First-principles data

Task: estimate the SevenNet-0 (machine-learned potential) result for the V<sub>Cd</sub><sup>0</sup> defect (site 1 of 3) in Mg<sub>2</sub>Cd<sub>3</sub>Zn<sub>3</sub>S<sub>8</sub> (Pm) (32-atom cell, from the pure elements).
Answer: ΔE<sub>f</sub> 3.16 eV

Task: estimate the DFT-r2SCAN result for the v<sub>V</sub><sup>0</sup> defect in VS (P-6m2) (36-atom cell).
Answer: average outward breathing displacement of the defect's nearest neighbours -0.002 Å and largest atomic shift in the host crystal 0.034 Å

Q: What does rMS-RPBEl give for the Hg<sub>2</sub>ZnS<sub>3</sub>(010) surface (Cmc2<sub>1</sub>) (7.0 Å film) (remark: doubtful: it includes the strain energy of another functional's geometry)?
A: The surface energy σ is 0.09 J/m2.

Q: What does AM05 give for the Zr<sub>Mo</sub><sup>0</sup> defect (6-fold site) in ZrMoN<sub>2</sub> (P31m) (36-atom cell, from the pure elements) (remark: doubtful: it includes the strain energy of another functional's geometry)?
A: The ΔE<sub>f</sub> is -2.58 eV.